Formula; Case; Functional; Remark; log K at 25 °C
aqueous complex formation ([Hf(OH)2(H2O)6]^2+ + C4H6O6 = [Hf(C4H4O6)(H2O)6]^2+ + 2 H2O); ligand, in any protonation state: L-tartrate; r²SCAN-D4/SMD//B3LYP-D4 with no outer waters; not checked against measurements, and ωB97M-V/SMD's mean absolute error on binding constants is 8.1 log units; 7.0
[WO(OH)3(H2O)2](aq) + H⁺(aq) + Cl⁻(aq) = [WOCl(OH)2(H2O)2](aq) + H2O; -; PBE0-D3(BJ)/SMD//B3LYP-D4 with 12 explicit outer waters; not checked against measurements, and ωB97M-V/SMD's mean absolute error on binding constants is 1.8 log units; -0.5